## (0001)-oriented OSb2Sr2Zn2 surface (space group P6_3/mmc), Zn-terminated, with Sb beneath, from the bulk band edges
DFT-r2SCAN results
E_vac − E_CBM: 3.78 eV

## AlVMoO7 (aluminum vanadium molybdenum oxide) (space group Pnma), (100) face, O-terminated, with MoO2 beneath, from the bulk band edges
DFT-HSE06 results
E_vac − E_CBM: 5.90 eV

## SrLa2Ta2N6 (strontium lanthanum tantalum nitride) (space group I4/mmm), (001) face, N-terminated, with La beneath, from the bulk band edges
DFT-HSE06 results
E_vac − E_CBM: 2.58 eV

## Zn2TeSe (space group Cm), (30-1) surface, ending in ZnTeSe (out of Zn3Te2Se2) over Zn, from the bulk band edges
DFT-HSE06 results
E_vac − E_CBM: 3.70 eV

## CuMn(PO4)2 (space group P21/m), (010) surface, ending in O over O, CuMnP2O4 and 2 O, from the bulk band edges
DFT-r2SCAN results
E_vac − E_CBM: 7.18 eV

## (01-1)-oriented Mn3Nd2S12Sb4 surface (space group P-1), S-terminated, with S beneath, from the bulk band edges
DFT-r2SCAN results
remark: 4f levels left out
E_vac − E_CBM: 3.91 eV

## (011)-oriented AuLaSSrTe2 surface (space group Cmcm), terminated by Au (out of AuTe), with Te (out of AuTe) and S beneath, from the bulk band edges
r²SCAN+rVV10 results
E_vac − E_CBM: 4.32 eV

## (10-14)-oriented rhombohedral CoF6Zr surface (space group R-3), terminated by half a plane of F, with half a plane of F and CoZrF2 beneath, from the bulk band edges
DFT-HSE06 results
E_vac − E_CBM: 3.83 eV

## rorisite (CaClF), (001) face, Cl-terminated, with Ca beneath, from the bulk band edges
DFT-r2SCAN results
E_vac − E_CBM: 2.13 eV

## ZrAuIn intermetallic (space group F-43m), (311) face, Au-terminated, with Zr beneath, from the bulk band edges
DFT-HSE06 results
E_vac − E_CBM: 3.31 eV

## K4CdCl6 (potassium cadmium chloride) (space group R-3c), (01-12) face, terminated by half a plane of K, with Cl beneath, from the bulk band edges
r²SCAN+rVV10 results
E_vac − E_CBM: 0.64 eV

## Mg3WO6 (magnesium tungsten oxide) (space group R-3), (01-12) face, MgO2-terminated, with Mg beneath, from the bulk band edges
DFT-r2SCAN results
E_vac − E_CBM: 2.53 eV